Q: What does rMS-RPBEl give for Li₂US₃ in C2/m (remark: doubtful: it includes the strain energy of another functional's geometry)?
A: The formation enthalpy is -1.3 eV/atom.

Task: estimate the GGA-PBEsol result for NaNiF3 in Pm-3m.
Answer: formation enthalpy -2.1 eV/atom

Q: What does RPA@r2SCAN give for Ba₂CaS₃ in P3̄m1?
A: The formation enthalpy is -2.5 eV/atom.

Q: What does MACE-MPA-0 (machine-learned potential) give for La₃Mg₅ScGa₆ in F222?
A: The formation enthalpy is -0.5 eV/atom.

Q: What does LDA give for Mg₇CuO₈ in R3̄m (remark: doubtful: it includes the strain energy of another functional's geometry)?
A: The formation enthalpy is -2.8 eV/atom.

Task: estimate the r²SCAN result for MgSb₂ in Cmce.
Answer: formation enthalpy -0.2 eV/atom

Q: What does GGA-PBEsol give for Sn₂BiSbS₅ in Cmc2₁?
A: The formation enthalpy is -0.3 eV/atom.

Q: What does PET-MAD-S 1.6 (machine-learned potential) give for ordered HgS₀.₅Se₀.₅ in P3m1?
A: The formation enthalpy is -0.2 eV/atom.